strontium gallium oxide (SrGa12O19) (space group P6_3mc) by hybrid DFT (HSE06) => magnetization M 0.0 Bohr magnetons per atom
intermetallic Ba13Au14Bi14 (space group P-3) by DFT (r2SCAN) => average volume per atom 34 Å^3/atom
intermetallic WNi5Cu3 (space group Pmmn) by DFT (r2SCAN) => elastic shear modulus 89 GPa, modulus of elasticity 235 GPa
lead tin oxide (PbSn3O8) (space group Cmmm) by DFT (r2SCAN) => average volume per atom 13 Å^3/atom
(HBr)(HI) (space group Pmn2_1) by r²SCAN+rVV10 => average volume per atom 25 Å^3/atom
vanadium sulfide (V2S) (space group P4/nmm) by DFT (r2SCAN) => density ρ 5.03 g cm⁻³, decomposition energy ΔE_d (compound minus competing phases) 156 meV per atom, cohesive energy of the solid 4.82 eV/atom, D(E_F) 0.56 per eV per atom
intermetallic Zr2WCd2 (space group I4/mmm) by DFT (r2SCAN) => elastic shear modulus 40 GPa, modulus of elasticity 105 GPa
intermetallic Er2UPt9 (space group P4/mmm) by DFT (r2SCAN) => density ρ 18.81 g cm⁻³, decomposition energy ΔE_d (compound minus competing phases) -1 meV per atom, D(E_F) 0.58 per eV per atom
B19 WIr (space group Pmma) by DFT (r2SCAN) => ΔH_f -0.3 eV/atom
Al2Ge2O7 (space group C2/c) by DFT (r2SCAN) => ΔH_f -2.5 eV/atom
barium zinc aluminum fluoride (Ba2ZnAlF9) (space group Pnma) by G0W0@r²SCAN (with r²SCAN's spin-orbit coupling added) => calculated smallest direct gap from G0W0 with spin-orbit coupling 10.45 eV, calculated difference between the direct and fundamental band gaps (G0W0+SOC) 0.06 eV
HfTiO4 (space group P-1), (001) surface by DFT (r2SCAN) => adsorption energy of atomic hydrogen on a surface anion 0.58 eV